Computed values

Task: estimate the DFT-PBEsol result for orthorhombic barium manganese oxide (Ba₂Mn₃O₅) (Immm).
Answer: formation energy per atom -1.9 eV atom⁻¹

Q: What does vdW-DF-C09 give for monoclinic La₄GeAsSe₂ (P2/m) (remark: doubtful: it includes the strain energy of another functional's geometry)?
A: The formation energy per atom is -1.7 eV atom⁻¹.

Q: What does rev-vdW-DF2 give for WNbS4 (P-6m2)?
A: The formation energy per atom is -1.1 eV atom⁻¹.

Q: What does DFT-PBEsol give for orthorhombic intermetallic Y₂TaCo₂ (Immm)?
A: The formation energy per atom is -0.2 eV atom⁻¹.

Q: What does DFT-PBEsol give for trigonal Ga₄In₂PSb₅ (P3m1)?
A: The formation energy per atom is -0.1 eV atom⁻¹.

Task: estimate the DFT (r2SCAN) result for Cd2MoWO8 (I-4).
Answer: formation energy per atom -2.0 eV atom⁻¹

Q: What does PBEsol+D3(BJ) give for trigonal AlIn₃N₂As₂ (P3m1)?
A: The formation energy per atom is 0.0 eV atom⁻¹.

Task: estimate the DFT-PBEsol result for monoclinic tin germanide (SnGe₅) (P2₁/m).
Answer: formation energy per atom 0.0 eV atom⁻¹